Calculated properties

- KLiCdO2 (C2/m): r2SCAN+rVV10 computed energy gap 1.6 eV
- trigonal molybdenum hexafluoride (No. 162): LDA computed energy gap 3.8 eV
- trigonal Th2ZrO6 (No. 164): HSE06 computed energy gap 5.6 eV
- Cu2ZrTe3 (Imm2), at 2 GPa: HSE06 computed energy gap 1.1 eV
- monoclinic Ta5Ni (No. 12): PBEsol computed energy gap 0.0 eV
- Zr4C2NO (P-1): BEEF-vdW computed energy gap 0.0 eV
- tetragonal ordered CaTe0.5Se0.5 (No. 123): r2SCAN+rVV10 computed energy gap 0.6 eV
- triclinic Ag2HgSnS3Se (No. 1): HSE06 computed energy gap 0.9 eV
- Ba6MgHg (I4/mmm): HSE03 computed energy gap 0.0 eV
- orthorhombic NbV2Ge (No. 40): HISS+SOC computed energy gap 0.0 eV
- monoclinic TiNiAl6 (No. 5), -2.4% strain along [100], no Poisson relaxation: HSE06 computed energy gap 0.0 eV
- In6P3AsSb2 (P3m1), +1% uniaxial strain along [0001]: OFR2 computed energy gap 0.0 eV
- trigonal SnSTe (No. 156): HSE03+SOC computed energy gap 0.0 eV
- orthorhombic zinc zirconate (No. 62): HSE06 computed energy gap 4.9 eV
- Cd2Zn3STe4 (R3m), +6.75% shear strain between [1-100] and [11-20]: PBEsol (remark: doubtful: the gap is so narrow that the bands may be crossed or inverted) computed energy gap 0.1 eV
- Ca2LaYGa4Si4 (C2/m): HSE06 computed energy gap 0.0 eV
- rhombohedral Al2B3N3As2 (No. 160): LDA computed energy gap 0.0 eV
- orthorhombic MgSc5Ni3Au3 (No. 44): HSE06 computed energy gap 0.0 eV
- tetragonal hafnium ditelluride (No. 122): HSE06 computed energy gap 1.5 eV
- orthorhombic Cu5In2 (No. 66), with the lattice vectors of Ag5In2: PBEsol computed energy gap 0.0 eV
- C4H20B4Cl2N2O6 (P-1): optB88-vdW computed energy gap 4.0 eV
- Heusler HfCo2Sn: MS-B86bl computed energy gap 0.0 eV
- tetragonal TiRh4ZnCdAl (No. 99): r2SCAN computed energy gap 0.0 eV
- trigonal NbW3Se7Te (No. 156), +3% uniaxial strain parallel to [1-100]: HSE12 computed energy gap 0.0 eV